Computed values

[r²SCANh] CsRb2AsO4 (I-42m): calculated bandgap energy = 4.72 eV
[DFT (PBEsol)] gadolinium aluminum garnet (Gd3Al5O12): ΔE_f = -3.30 eV per atom
[GW (G₀W₀@PBE)] AgNCO (P21/m): calculated bandgap energy = 4.88 eV
[hybrid DFT (HSE06)] FeCoPd6 (P4/mmm), -2.25% (001) biaxial strain, out-of-plane dimension fixed: magnetic moment per atom = 0.98 μB per atom
[DFT (r2SCAN)] Cd2Zn4S5Te (P3), -4.5% biaxial strain in the (0001) plane, other dimensions held: electron effective mass = 0.18 mₑ
[DFT (PBEsol)] Ba2SnGeO6 (P4/mmm), +1.2% isotropic strain within the (001) plane: cell parameter a = 4.086 angstrom, unit-cell parameter c = 7.949 angstrom, calculated density = 7.031 g/cc, mean NN distance = 2.141 angstrom, minimum first-shell coordination distance d_min of Ba = 2.789 angstrom, d_max from Ba to its first coordination shell = 2.913 angstrom
[SevenNet-0 (machine-learned potential)] YSc7N8 (R-3m) (remark: without LO-TO splitting): ω_max(Γ) = 646 1/cm
[GLLB-SC] Xe (Im-3m): electron effective mass = 0.48 mₑ
[DFT (PBEsol)] cubic Ba2BiTaO6 (Fm-3m): directionally averaged hole effective mass (harmonic mean) = 0.352 mₑ
[DFT (PBEsol)] CuCl2, isolated sheet (remark: doubtful: a missing or small moment may come from starting with too little spin, or none): density of states within about 0.2 eV of the Fermi energy = 1.061 states/eV per atom
[DFT (r2SCAN)] BaGa2Se4 (Cccm): directionally averaged hole effective mass (harmonic mean) = 0.708 mₑ
[DFT (r2SCAN)] MgCo2Pd9 (I4/mmm): ΔE_f = -0.16 eV per atom
[PET-OMat-S (machine-learned potential)] TiWV2C4 (C2/m): bulk modulus B = 276 GPa
[hybrid DFT (HSE06)] Al7PAs2Sb4 (R3m), under 4 GPa: calculated minimum vertical band gap = 1.186 eV, directionally averaged hole effective mass (harmonic mean) = 0.301 mₑ
[N12] WV2S2Se4 (P3m1): magnetic moment per atom = 0.14 μB per atom
[DFT (PBEsol)] Sb4GaN4As (I-4m2), on the lattice of In4GaN4As (remark: doubtful): density of states within about 0.2 eV of the Fermi energy = 0.474 states/eV per atom
[PET-OMat-S (machine-learned potential)] Li4Sc3InTe8 (C2/m): V/N = 26.3 Å^3/atom
[DFT (PBEsol)] La2RhIn4Ge2 (I4/mmm) (remark: without LO-TO splitting): ω_max(Γ) = 209 1/cm
[r²SCAN+D3(BJ)] TiMoReS6 (Cm), +2.4% uniaxial strain along [100]: cell parameter a = 15.62 angstrom, b-axis length = 3.190 angstrom, unit-cell parameter c = 7.029 angstrom, calculated density = 5.329 g/cc, mean NN distance = 2.387 angstrom, minimum first-shell coordination distance d_min of Mo = 2.394 angstrom
[hybrid DFT (HSE06)] LuTi3C3 (Cc): density of states within about 0.4 eV of the Fermi energy = 0.441 states/eV per atom
[r²SCAN+SOC] LuGa3C3 (Cc): calculated minimum vertical band gap = 0.648 eV
[DFT (r2SCAN)] Mg3Pb4S3Se4 (R3m), shear strain of +1.12% between the [11-20] and [0001] directions: mean NN distance = 2.832 angstrom, minimum first-shell coordination distance d_min of S = 2.665 angstrom, d_max from S to its first coordination shell = 3.027 angstrom
[HISS] Cd2MnPN4 (Fmm2): V/N = 12.2 Å^3/atom
[DFT (PBEsol)] Ti4GaC2Se (P-6m2): density of states within about 0.2 eV of the Fermi energy = 0.265 states/eV per atom, Hill shear modulus = 124.3 GPa, VRH Young's modulus = 295.9 GPa, single-crystal elastic constant C11 = 328.2 GPa, single-crystal elastic constant C12 = 74.53 GPa, single-crystal elastic constant C13 = 82.64 GPa